First-principles data

| Crystal | Space group | Case | Functional | Remark | Result |
|---|---|---|---|---|---|
| VSTe | P2/m | - | DFT-r2SCAN | - | magnetic moment per atom 0.34 μB per atom |
| ZnCu2MgO4 | Pmm2 | - | rev-vdW-DF2 | - | reflectance (589 nm) 23.06 %; refractive index n (λ = 589 nm) 1.985; optical extinction coefficient at a wavelength of 589 nm 1.187; refractive index n (λ = 193 nm) 1.558; optical extinction coefficient at a wavelength of 193 nm 1.198 |
| GaRu2LuC | Cmcm | - | DFT-PBEsol | - | cell volume per atom 14.5 Å³/atom |
| AlGaSe2 | I4/mcm | (001) plane strained biaxially by +1.5%, remaining dimensions unchanged | rSCAN | - | strain energy 1.997 meV per atom; avg. in-plane stress (+ = tension) 0.971 GPa |
| ReTiV2S8 | Pm | - | HSE06+D3(BJ) | doubtful: it includes the strain energy of another functional's geometry | ΔE relative to the Pmm2 ordered structure (57% unlike pairs) 18.87 meV per atom |
| Zn2Ni4HfGe | P4/mmm | - | MACE-MPA-0 (machine-learned potential) | doubtful: it relaxed to a cell whose proportions differ from the given one's by over 8% | min. optical phonon freq. at Γ (imag. as negative) 98.50 cm-1 |
| In4AuNi3Sr4 | Pm | - | DFT-r2SCAN | - | mean distance between the gold site and the 9 closest atoms 3.096 Å |
| V2GaGe | P63/mmc | - | DFT-r2SCAN | - | formation energy from the elements 0.08 eV atom⁻¹ |